SnWMoS6 in Cm, under uniaxial strain of +2% in the [010] direction, other dimensions fixed
functional: rVV10
frequency of the lowest Γ-point optical mode (negative values denote imaginary frequencies): 36.23 cm-1